Computed values

According to scalar-relativistic r2SCAN, an isolated pair of neutral Ni and Y atoms (lowest electronic state found, the interaction energy over the bare nuclei's repulsion) (remark: not checked against measurements) has a Coulomb screening factor for atoms 1.2 Å apart of 0.00278, a Coulomb screening factor for atoms 1.3 Å apart of 0.00172, a Coulomb screening factor for atoms 1.4 Å apart of 0.00100, a Coulomb screening factor for atoms 1.5 Å apart of 0.000515, a Coulomb screening factor for atoms 1.6 Å apart of 0.000183 and a Coulomb screening factor for atoms 1.8 Å apart of -0.000187. According to scalar-relativistic r2SCAN, an isolated neutral Cu–Sn atom pair (lowest state found, φ defined by V(r) = (Z_1Z_2e²/4πε_0r)φ(r)) (remark: not checked against measurements) has a Coulomb screening factor for atoms 0.3 Å apart of 0.129, a Coulomb screening factor for atoms 0.35 Å apart of 0.101, a Coulomb screening factor for atoms 0.4 Å apart of 0.0808, a Coulomb screening factor for atoms 0.45 Å apart of 0.0653, a Coulomb screening factor for atoms 0.5 Å apart of 0.0518 and a Coulomb screening factor for atoms 0.6 Å apart of 0.0331. According to scalar-relativistic r2SCAN, an isolated pair of neutral B and K atoms (lowest electronic state found, the interaction energy over the bare nuclei's repulsion) (remark: not checked against measurements) has a Coulomb screening factor for atoms 0.7 Å apart of 0.0591, a Coulomb screening factor for atoms 0.8 Å apart of 0.0424, a Coulomb screening factor for atoms 0.9 Å apart of 0.0297, a Coulomb screening factor for atoms 1 Å apart of 0.0208, a Coulomb screening factor for atoms 1.1 Å apart of 0.0147 and a Coulomb screening factor for atoms 1.2 Å apart of 0.0106. At the scalar-relativistic r2SCAN level, an isolated neutral Ti–Ru atom pair (lowest state found, φ defined by V(r) = (Z_1Z_2e²/4πε_0r)φ(r)) (remark: not checked against measurements; r2SCAN's free Ti atom has a configuration that isn't the lowest in CCSD(T)) shows a Coulomb screening factor for atoms 0.9 Å apart of 0.0108, a Coulomb screening factor for atoms 1 Å apart of 0.00692, a Coulomb screening factor for atoms 1.1 Å apart of 0.00433, a Coulomb screening factor for atoms 1.2 Å apart of 0.00255, a Coulomb screening factor for atoms 1.3 Å apart of 0.00132 and a Coulomb screening factor for atoms 1.4 Å apart of 0.000488. At the scalar-relativistic r2SCAN level, an isolated neutral Sr–Rh atom pair (lowest state found, φ defined by V(r) = (Z_1Z_2e²/4πε_0r)φ(r)) (remark: not checked against measurements) shows a Coulomb screening factor for atoms 2.2 Å apart of -0.000191. At the scalar-relativistic r2SCAN level, an isolated neutral Mg–Pt atom pair (lowest state found, φ defined by V(r) = (Z_1Z_2e²/4πε_0r)φ(r)) (remark: not checked against measurements) shows a Coulomb screening factor for atoms 0.25 Å apart of 0.164, a Coulomb screening factor for atoms 0.3 Å apart of 0.126, a Coulomb screening factor for atoms 0.35 Å apart of 0.0987, a Coulomb screening factor for atoms 0.4 Å apart of 0.0788, a Coulomb screening factor for atoms 0.45 Å apart of 0.0633 and a Coulomb screening factor for atoms 0.5 Å apart of 0.0511. According to scalar-relativistic r2SCAN, an isolated neutral Fe–Y atom pair (lowest state found, φ defined by V(r) = (Z_1Z_2e²/4πε_0r)φ(r)) (remark: not checked against measurements) has a Coulomb screening factor for atoms 0.25 Å apart of 0.177, a Coulomb screening factor for atoms 0.3 Å apart of 0.141, a Coulomb screening factor for atoms 0.35 Å apart of 0.109, a Coulomb screening factor for atoms 0.4 Å apart of 0.0860, a Coulomb screening factor for atoms 0.45 Å apart of 0.0695 and a Coulomb screening factor for atoms 0.5 Å apart of 0.0565. According to scalar-relativistic r2SCAN, an isolated neutral Mo–Os atom pair (lowest state found, φ defined by V(r) = (Z_1Z_2e²/4πε_0r)φ(r)) (remark: not checked against measurements; lacks spin-orbit coupling, which matters here) has a Coulomb screening factor for atoms 1.8 Å apart of -6.55e-05 and a Coulomb screening factor for atoms 2 Å apart of -0.000141. According to scalar-relativistic r2SCAN, an isolated neutral Mn–Hg atom pair (lowest state found, φ defined by V(r) = (Z_1Z_2e²/4πε_0r)φ(r)) (remark: not checked against measurements) has a Coulomb screening factor for atoms 0.3 Å apart of 0.114, a Coulomb screening factor for atoms 0.35 Å apart of 0.0883, a Coulomb screening factor for atoms 0.4 Å apart of 0.0686, a Coulomb screening factor for atoms 0.45 Å apart of 0.0543, a Coulomb screening factor for atoms 0.5 Å apart of 0.0437 and a Coulomb screening factor for atoms 0.6 Å apart of 0.0286. At the scalar-relativistic r2SCAN level, an isolated neutral Pd–Tl atom pair (lowest state found, φ defined by V(r) = (Z_1Z_2e²/4πε_0r)φ(r)) (remark: not checked against measurements) shows a Coulomb screening factor for atoms 0.9 Å apart of 0.00813 and a Coulomb screening factor for atoms 1 Å apart of 0.00573. At the scalar-relativistic r2SCAN level, an isolated neutral Tc–In atom pair (lowest state found, φ defined by V(r) = (Z_1Z_2e²/4πε_0r)φ(r)) (remark: not checked against measurements) shows a Coulomb screening factor for atoms 0.8 Å apart of 0.0155, a Coulomb screening factor for atoms 0.9 Å apart of 0.0107 and a Coulomb screening factor for atoms 1 Å apart of 0.00756. According to scalar-relativistic r2SCAN, an isolated neutral Nb–Te atom pair (lowest state found, φ defined by V(r) = (Z_1Z_2e²/4πε_0r)φ(r)) (remark: not checked against measurements) has a Coulomb screening factor for atoms 0.35 Å apart of 0.0953, a Coulomb screening factor for atoms 0.4 Å apart of 0.0747, a Coulomb screening factor for atoms 0.45 Å apart of 0.0602, a Coulomb screening factor for atoms 0.5 Å apart of 0.0498, a Coulomb screening factor for atoms 0.6 Å apart of 0.0345 and a Coulomb screening factor for atoms 0.7 Å apart of 0.0234. According to scalar-relativistic r2SCAN, an isolated neutral Ne–Cu atom pair (lowest state found, φ defined by V(r) = (Z_1Z_2e²/4πε_0r)φ(r)) (remark: not checked against measurements) has a Coulomb screening factor for atoms 0.15 Å apart of 0.353, a Coulomb screening factor for atoms 0.2 Å apart of 0.268, a Coulomb screening factor for atoms 0.25 Å apart of 0.211, a Coulomb screening factor for atoms 0.3 Å apart of 0.170, a Coulomb screening factor for atoms 0.35 Å apart of 0.133 and a Coulomb screening factor for atoms 0.4 Å apart of 0.105. At the scalar-relativistic r2SCAN level, an isolated pair of neutral Na and Ni atoms (lowest electronic state found, the interaction energy over the bare nuclei's repulsion) (remark: not checked against measurements) shows a Coulomb screening factor for atoms 1.6 Å apart of 0.000930, a Coulomb screening factor for atoms 1.8 Å apart of 0.000240, a Coulomb screening factor for atoms 2 Å apart of -0.000252 and a Coulomb screening factor for atoms 2.2 Å apart of -0.000552. At the scalar-relativistic r2SCAN level, an isolated pair of neutral F and Pt atoms (lowest electronic state found, the interaction energy over the bare nuclei's repulsion) (remark: not checked against measurements; lacks spin-orbit coupling, which matters here) shows a Coulomb screening factor for atoms 1.4 Å apart of 0.000434, a Coulomb screening factor for atoms 1.5 Å apart of -7.22e-05 and a Coulomb screening factor for atoms 1.6 Å apart of -0.000384. At the scalar-relativistic r2SCAN level, an isolated neutral Ge–Cd atom pair (lowest state found, φ defined by V(r) = (Z_1Z_2e²/4πε_0r)φ(r)) (remark: not checked against measurements) shows a Coulomb screening factor for atoms 0.8 Å apart of 0.0161, a Coulomb screening factor for atoms 0.9 Å apart of 0.0114, a Coulomb screening factor for atoms 1 Å apart of 0.00791, a Coulomb screening factor for atoms 1.1 Å apart of 0.00541, a Coulomb screening factor for atoms 1.2 Å apart of 0.00371 and a Coulomb screening factor for atoms 1.3 Å apart of 0.00255.